DFT results

We ran r2SCAN+rVV10 on Ag2HgSnTeS3 [Cm] and found that its m*_h,b is 0.28 m_e, its m* of holes at 12° from the normal to (001) is 1.5 m_e and its hole mass 12° off the a-axis is 9.6 m_e.